- Al10Cu2Ca (Fmmm): r²SCAN width of the hyperbolic region 0.00 eV, mean imaginary part of the interband dielectric function from 800 to 2500 nm 81
- ZnCu4Sc5 (P4/mmm): r²SCAN width of the hyperbolic region 0.00 eV, mean imaginary part of the interband dielectric function from 800 to 2500 nm 21
- AlNi6Sc5 (Immm): r²SCAN width of the hyperbolic region 0.00 eV, mean imaginary part of the interband dielectric function from 800 to 2500 nm 22
- Pt5Pd5La2 (Pmmm): r²SCAN width of the hyperbolic region 0.00 eV, mean imaginary part of the interband dielectric function from 800 to 2500 nm 32
- Pd3Nb2 (I4/mmm): r²SCAN width of the hyperbolic region 0.00 eV, mean imaginary part of the interband dielectric function from 800 to 2500 nm 61
- CrV3B4 (Pmm2): r²SCAN width of the hyperbolic region 0.00 eV, mean imaginary part of the interband dielectric function from 800 to 2500 nm 38
- La2Zn5In (Cmcm): r²SCAN width of the hyperbolic region 0.00 eV, mean imaginary part of the interband dielectric function from 800 to 2500 nm 42
- Zn5Cu2Pd (I4/mmm): r²SCAN width of the hyperbolic region 0.00 eV, mean imaginary part of the interband dielectric function from 800 to 2500 nm 26